Fe2PdNi intermetallic (space group I4/mmm, #139); DFT-r2SCAN; net magnetic moment μ 1.75 Bohr magnetons per atom
MnIr2Ni6 (space group P-1); TASK (remark: not the ground state); net magnetic moment μ 1.02 Bohr magnetons per atom
IrCo2Pt intermetallic (space group P4/nmm, #129), (100) slab, 7.4-Å-thick slab; DFT-HSE06 (remark: doubtful: the result may owe much to the strain of another method's geometry); net magnetic moment μ 1.48 Bohr magnetons per atom
Ir3CoRh4Mn4Si4 (space group P-43m, #215); r2SCAN+rVV10; net magnetic moment μ 1.25 Bohr magnetons per atom
Cs2RhF6 (space group P-3m1); DFT-r2SCAN; net magnetic moment μ 0.11 Bohr magnetons per atom
beta-MnB; DFT-r2SCAN; net magnetic moment μ 1.02 Bohr magnetons per atom; vs observed: saturation moment per atom 0.96 μB (extrapolated to 0 K)
Co6Pd intermetallic (space group I4/mmm, #139); vdW-DF; net magnetic moment μ 1.46 Bohr magnetons per atom
FePt3Cu4 intermetallic (space group P-1, #2); r2SCAN+rVV10; net magnetic moment μ 0.42 Bohr magnetons per atom
Ta5Fe intermetallic (space group P4/mmm, #123); BEEF-vdW; net magnetic moment μ 0.07 Bohr magnetons per atom
vanadium iron sulfide V2FeS4 (space group C2/m, #12); DFT-HSE06; net magnetic moment μ 0.45 Bohr magnetons per atom
VHfS2Se2, freestanding sheet; DFT-PBEsol; net magnetic moment μ 0.18 Bohr magnetons per atom
FeMn3Co2Pt4 (space group Amm2); DFT-r2SCAN (remark: not the ground state); net magnetic moment μ 1.97 Bohr magnetons per atom
copper niobium oxide CuNb2O6 (space group P-1, #2), (100) slab, 3.6-Å-thick slab; PBEsol+SOC (remark: not the ground state); net magnetic moment μ 0.11 Bohr magnetons per atom
erbium manganese germanide ErMn2Ge2 (space group I4/mmm, #139), (100) slab, 5.8-Å-thick slab; DFT-r2SCAN (remark: doubtful: the cell isn't fully relaxed); net magnetic moment μ 2.16 Bohr magnetons per atom
manganese cobalt silicide Mn3CoSi (space group P2_13, #198); DFT (LDA); net magnetic moment μ 0.64 Bohr magnetons per atom
alpha-CrSr2O4; v2-sregTM; net magnetic moment μ 0.29 Bohr magnetons per atom